Mo(110)/wz-Al0.67Sc0.33N(0001)/Mo(110) heterostructure under short-circuit conditions, 8 cation planes thick, ordered alloy with zigzag chains of the rarer cation, at -2% biaxial strain, bcc Mo strained to fit the film, abrupt single-domain model, planes counted from the interface that the polarization points away from by r2SCAN+rVV10 (remark: not checked against measurements; the electrode is strained by up to 6.3%) -> local density of states at the Fermi energy in cation plane 7 0.0096 per eV per cation, local density of states at the Fermi energy in cation plane 8 0.048 per eV per cation
a shorted capacitor of polar (Pca21) HfO2 (001) between W(110) electrodes, 8 cation planes thick, bcc W strained to fit the film, abrupt single-domain model, polarization counted from cubic fluorite, with 1/2 N added for each outermost cation at its top interface, polarized toward the top interface, planes counted from the interface that the polarization points away from by r2SCAN+rVV10 (remark: not checked against measurements) -> local density of states at the Fermi energy in cation plane 7 0.0046 per eV per cation, local density of states at the Fermi energy in cation plane 8 0.10 per eV per cation
a shorted capacitor of polar (Pca21) Hf0.5Zr0.5O2 (001) between Ti-ended TiB2(0001) electrodes, 8 cation planes thick, ordered alloy, AlB2-type TiB2 strained to fit the film, abrupt single-domain model, polarization counted from cubic fluorite, polarized from bottom to top, with one O moved from the film's outermost layer into the electrode at the bottom interface, one per 79 Å², neutral cell, planes counted from the interface that the polarization points away from by r2SCAN+rVV10 (remark: not checked against measurements) -> local density of states at the Fermi energy in cation plane 7 0.21 per eV per cation, local density of states at the Fermi energy in cation plane 8 0.46 per eV per cation
short-circuited Pt/PbZr0.5Ti0.5O3/Pt heterostructure (tetragonal P4mm film, all layers (001)-oriented), 16 cation planes thick, ending in (Zr,Ti)O2 below and PbO above, ordered alloy, fcc Pt strained to fit the film, abrupt single-domain model, polarized toward the top interface, planes counted from the interface that the polarization points away from by r2SCAN+rVV10 (remark: not checked against measurements) -> local density of states at the Fermi energy in cation plane 7 6.8e-07 per eV per cation, local density of states at the Fermi energy in cation plane 8 1.1e-07 per eV per cation, local density of states at the Fermi energy in cation plane 9 6.1e-07 per eV per cation, local density of states at the Fermi energy in cation plane 10 8.7e-07 per eV per cation, local density of states at the Fermi energy in cation plane 11 1.1e-05 per eV per cation, local density of states at the Fermi energy in cation plane 12 2.9e-05 per eV per cation
shorted capacitor of wurtzite Al0.67Sc0.33N (0001) on Pt(111) and under Hf-ended HfN(111), 8 cation planes thick, ordered alloy with zigzag chains of the rarer cation, fcc Pt and rock-salt HfN strained to fit the film, abrupt single-domain model, polarized away from the top interface, planes counted from the interface that the polarization points away from by r2SCAN+rVV10 (remark: not checked against measurements) -> local density of states at the Fermi energy in cation plane 7 0.0094 per eV per cation, local density of states at the Fermi energy in cation plane 8 0.018 per eV per cation
orthorhombic (Pca2_1) ZrO2(001) ferroelectric capacitor with Ti-terminated TiN(111) electrodes at zero bias, 8 cation planes thick, rock-salt TiN strained to fit the film, abrupt single-domain model, polarization counted from cubic fluorite, with 1 O added for each outermost cation at its top interface, polarized toward the top interface, planes counted from the interface that the polarization points away from by r2SCAN+rVV10 (remark: not checked against measurements) -> local density of states at the Fermi energy in cation plane 7 0.039 per eV per cation, local density of states at the Fermi energy in cation plane 8 0.12 per eV per cation
Cu(111)/wz-ZnO(0001)/Cu(111) heterostructure under short-circuit conditions, MFM stack with abrupt interfaces, single-domain FE of 8 cation layers, FCC copper strained to the FE lattice, first layer at the contact with P directed away from the metal by r2SCAN+rVV10 (remark: not checked against measurements) -> local density of states at the Fermi energy in cation plane 7 0.011 per eV per cation, local density of states at the Fermi energy in cation plane 8 0.047 per eV per cation
shorted metal/ferroelectric/metal capacitor with a tetragonal PbTiO3 (001) film (space group P4mm) between a SrO-ended SrRuO3(001) bottom contact and an Al(001) top contact, 17 cation planes thick, ending in TiO2, cubic perovskite SrRuO3 and fcc Al strained to fit the film, abrupt single-domain model, polarized away from the top interface, reached by spontaneous reversal from the opposite polarity, planes counted from the interface that the polarization points away from by r2SCAN+rVV10 (remark: not checked against measurements; an electrode reconstructed) -> local density of states at the Fermi energy in cation plane 7 0.24 per eV per cation, local density of states at the Fermi energy in cation plane 8 0.0024 per eV per cation, local density of states at the Fermi energy in cation plane 9 0.22 per eV per cation, local density of states at the Fermi energy in cation plane 10 0.0027 per eV per cation, local density of states at the Fermi energy in cation plane 11 0.26 per eV per cation, local density of states at the Fermi energy in cation plane 12 0.0038 per eV per cation